DFT results

crystal  method  distance to the nearest Mg atom (at its lowest site) [Å]  height above the clean surface's outermost atom (at its lowest site) [Å]  magnitude of its Hirshfeld spin moment (at its lowest site) [μB]
lone In ad-atom on Mg(0001)  r2SCAN+rVV10  3.09  2.38  0.00